Computed values

Compound & Functional & Lattice parameter a [angstrom] & lab value \\
\hline
rock-salt TmAs & vdW-DF3-opt2 & 5.691 & a = 5.711 Å (NaCl type) \\